Simulation summary

* AlN, O_N–Hf_Al pair, charge -1, spin 1/2, about Cs symmetry, nucleus: N with 4 Al at 1.87 to 1.94 Å, 4.12 Å from the atom with the most spin, mean of 2 alike: PBEsol on HSE06 geometries isotropic hyperfine parameter A_iso of ¹⁴N 6.74 MHz, ¹⁴N anisotropic hyperfine constant b (A∥ = a + 2b) 0.82 MHz, ¹⁴N nuclear quadrupole coupling constant -0.23 MHz, Voronoi spin population of the atom 0.018 electrons